Computed values

At the HSE06 ΔSCF on r2SCAN geometries level, an O atom (neighbours Zn at 1.96 Å (which has 3 O), In at 2.02 Å (5 O), In at 2.18 Å (6 O); 3.08 Å from the defect) at an O vacancy holding one H (charge +1; as H on metal; the missing O was bonded to 1 In and 3 Zn; nearest metals Zn at 1.9 Å, Zn at 2.0 Å, In at 2.0 Å, Zn at 2.8 Å and Zn at 3.3 Å) in amorphous form of InGaZnO<sub>4</sub> (remark: not checked against measurements; a learned potential made the glass; includes a lasting rearrangement of the glass; without the cell's charged background, about 0.2 eV higher per unit of positive charge) shows a core-level O 1s binding-energy shift (relative to its element's mean in the defect-free film) of -0.35 eV.